PBEsol gives a sheet of InTe a calculated direct band gap of 1.689 eV.
r²SCAN+rVV10 gives a two-dimensional crystal of BiSbSTe2 (two layers, turned 180°, Te over Te) (remark: doubtful) a calculated direct band gap of 0.799 eV.